According to r²SCAN, As_Si-O_C in 4H-silicon carbide (space group P63mc, no. 186) (4H polytype, charge +1, Cs symmetry) has a mean distance from O to 3 Si neighbours (for the defect's O) of 1.813 Å and a net spin moment of 0 μB.